Simulation summary

Compound & Case & Theory & Remark & High-frequency dielectric constant along a & ε_∞ (E ∥ b) & Clamped-ion dielectric constant in the c direction \\
\hline
perovskite (SrTiO3)_4 containing 1 substitutional Ba at Sr positions & epitaxial (001) film, misfit strain 0%, Pm symmetry, a ≤ b in pseudocubic notation & DFT (PBEsol) & the same calculation in PBEsol on the r2SCAN+rVV10 structure missed its lab check; for one orientation of the dopants & 6.14 & 6.14 & 6.19 \\
perovskite-phase SrTiO3 & (110) film at +2% biaxial strain, space group Cc, pseudocubic axes a ≤ b & PBEsol on r²SCAN+rVV10 geometries & this method missed its lab check & 6.01 & 6.01 & 5.76 \\
rutile TiO2 with 4 Al for Ti and 4 Ta for Ti in 8 formula units & lowest arrangement found, stress-free, space group P-421m, the ideal rutile cell's axes a ≤ b & DFT (LDA) & the same calculation in PBEsol on the r2SCAN+rVV10 structure missed its lab check & 4.68 & 4.68 & 4.89 \\
perovskite-phase PbTiO3 & (001) film, -3% epitaxial strain, P4mm structure, pseudocubic cell with a ≤ b & DFT (PBEsol) & the same calculation in PBEsol on the r2SCAN+rVV10 structure missed its lab check; functionals give different forms of the perovskite cell & 7.24 & 7.24 & 6.68 \\
Be-doped rock-salt MgO (2 Be replacing Mg in 16 formula units) & single SQS, (001) film under -1% biaxial strain, space group P1, pseudocubic axes a ≤ b & DFT (PBEsol) & the same calculation in PBEsol on the r2SCAN+rVV10 structure missed its lab check & 3.18 & 3.20 & 3.21 \\
Bi-doped anatase TiO2 with 2 Bi substituting for Ti and 1 oxygen vacancy per 8 formula units & minimum-energy configuration among those examined, no residual stress, sp. gr. P-1, anatase parent-cell axes (a ≤ b) & DFT (LDA) & the same calculation in PBEsol on the r2SCAN+rVV10 structure missed its lab check; the anatase cell is probably only metastable & 5.84 & 6.45 & 6.09 \\
rutile-type TiO2 with 1 substitutional Zn on the Ti sublattice and 1 vacancy on the O sublattice per 8-formula-unit cell & most stable configuration found, cell and ions fully relaxed, Cm symmetry, ideal rutile axes (a ≤ b) & PBEsol on r²SCAN+rVV10 geometries & this method missed its lab check & 6.31 & 6.31 & 7.10 \\
(Al, F) co-doped rutile TiO2 with 2 Al replacing Ti and 2 F replacing O in 8 formula units & most stable configuration found, cell and ions fully relaxed, Cm symmetry, ideal rutile axes (a ≤ b) & PBEsol on r²SCAN+rVV10 geometries & this method missed its lab check & 5.38 & 5.38 & 6.52 \\
perovskite-phase NaTaO3 & epitaxial (001) film, in-plane biaxial strain of -1%, orthorhombic Pnma, pseudocubic cell with a ≤ b & DFT (PBEsol) & the same calculation in PBEsol on the r2SCAN+rVV10 structure missed its lab check & 5.27 & 5.27 & 5.29 \\
perovskite (CaTiO3)_8 containing 5 substitutional Zr at Ti positions & stress-free P1 structure, one SQS configuration, axes of the pseudocubic cell with a ≤ b ≤ c & DFT (LDA) & the same calculation in PBEsol on the r2SCAN+rVV10 structure missed its lab check & 5.04 & 5.16 & 5.07 \\
rock-salt MgO with 1 Sr for Mg in 16 formula units & stress-free, space group Im-3m, pseudocubic axes a ≤ b ≤ c & PBEsol on r²SCAN+rVV10 geometries & this method missed its lab check & 3.29 & 3.29 & 3.29 \\
TiO2 with a rutile-type crystal structure & (001) epilayer, strain = 50% of the pseudomorphic value on RuO2, SG P42/mnm, ideal rutile axes a ≤ b & DFT (PBEsol) & the same calculation in PBEsol on the r2SCAN+rVV10 structure missed its lab check & 7.50 & 7.50 & 8.76 \\